DFT results

## an adlayer of vtms on Al/Cu-terminated η2-CuAl(001) (axes b < c < a), 1.48 nm² cell, vtms: vinyltrimethylsilane, SiC5H12
RPBE//rev-vdW-DF2 results
remark: not checked against measurements; a forced packing, past saturation
ΔE_ads per adsorbate (mean, 4.1 nm^-2, negative = exothermic): 1.83 eV

## N(CH3)3-covered Al/Ru-terminated RuAl(110), A = 1.01 nm²
RPBE//rev-vdW-DF2 results
remark: not checked against measurements
ΔE_ads per adsorbate (mean, 1.0 nm^-2, negative = exothermic): -0.13 eV
ΔE_ads per adsorbate (mean, 2.0 nm^-2, negative = exothermic): -0.03 eV